First-principles data

We ran r2SCAN on Li substituting for Ag (site 3 of 5) in PdAg5Sn2 (P3m1) (5% Li) (remark: doubtful: differences from other cells or methods may come from unequal k-meshes, smearings or other settings) and found that its DOS near E_F (about ±0.4 eV) is 0.324 states/eV per atom.
When a thin (100)-oriented layer of Mn3Ga2Al2 (about 8 Å thick, orientation given in the ordered crystal's axes, with tin in place of the outermost aluminum) is calculated with r2SCAN, the magnetic moment per atom is 1.34 Bohr magnetons per atom.
We ran SCAN+rVV10 on SrMg5Ni2 (No. 12) and found that its computed E_gap is 0.00 eV.
We ran HSE06 on Zr substituting for Hf in MgHfPd2 (Fm-3m) (1 in 8) and found that its substitutional energy is 0.01 eV.
When a neutral N vacancy (site 5 of 8) in ScAlN2 (Pm) (32-atom cell, from the pure elements) is calculated with r2SCAN+rVV10 (remark: doubtful: it includes the strain energy of another functional's geometry), the formation enthalpy is 5.84 eV.
When the Sn_In defect (next to 1 As and 3 Sb) in In3AlAs2Sb2 (No. 160) (substitution level 1/12) is calculated with r2SCAN (remark: doubtful), the substitutional energy is 0.87 eV.
When the (11-20) face of LaIrNi2 (No. 160) (6.3 Å thick film) is calculated with HISS+SOC (remark: doubtful: it includes the strain energy of another functional's geometry), the surface energy γ is 1.69 J/m^2.
We ran r2SCAN on the neutral Ni_Pd defect in PdNi2InSb (No. 156) (vs. pure elements, 30 atoms/cell) and found that its formation enthalpy is 0.74 eV.